DFT results

1. vertical CF/In2Se3-down heterostructure of monolayers: HSE06 with r²SCAN's spin-orbit shift calculated lower sheet's gap 1.50 eV, calculated upper sheet's gap 4.91 eV
2. Fm-3m PbS(100) on P3121 BaZnO2(01-12): r²SCAN+rVV10 with HSE06 band edges valence offset (film less substrate) 1.79 eV, conduction offset (film less substrate) -1.75 eV
3. Fm-3m Ag (100)/Pnma CaSnO<sub>3</sub> (010) stack: r²SCAN+rVV10 shortest distance across 2.28 Å, interface dipole -0.278 eV
4. Fm-3m Au (111)/P-3m1 Ba<sub>3</sub>MgNb<sub>2</sub>O<sub>9</sub> (0001) stack: r²SCAN+rVV10 shortest distance across 2.70 Å, interface dipole 1.93 eV